DFT results

## monoclinic HfGePo<sub>2</sub>Te<sub>2</sub> (Cm)
vdW-DF-cx results
energy cost of exfoliation per unit area (ΔE<sub>exf</sub>): 26.9 meV Å⁻²

## trigonal TaBS (P-3m1)
r²SCAN+rVV10 results
energy cost of exfoliation per unit area (ΔE<sub>exf</sub>): 23.5 meV Å⁻²

## NbOBrF2 (Pc)
r²SCAN+rVV10 results
energy cost of exfoliation per unit area (ΔE<sub>exf</sub>): 11.2 meV Å⁻²
electron affinity χ of an isolated single layer: 6.46 eV

## trigonal LiGeI<sub>3</sub> (P3m1)
r²SCAN+D4 results
energy cost of exfoliation per unit area (ΔE<sub>exf</sub>): 11.9 meV Å⁻²